Simulation summary

When LaNiGe3 (lanthanum nickel germanide) (Fmm2) is calculated with MACE-MPA-0 (machine-learned potential), the volume per atom is 19.2 Å^3/atom.

We ran GGA-PBEsol on Ca7Be intermetallic (P-6m2) and found that its volume per atom is 35.4 Å^3/atom.